Calculated properties

## cubic Cd2Ca6N [Fm-3m, cubic]
PBEsol+D3(BJ) results
density of states within about 0.2 eV of the Fermi energy: 0.836 states/eV per atom

## YPdAl5 [P4/mmm], -1% uniaxial strain along [100]
HISS+SOC results
calculated energy gap: 0.00 eV

## Li9NO3 [Pm-3m]
LDA results
mean atomic volume: 7.7 Å³/atom

## rhombohedral Zn2HgSn2Te5 [R3m, rhombohedral]
MACE-MPA-0 (machine-learned potential) results
heat of formation: -0.26 eV atom⁻¹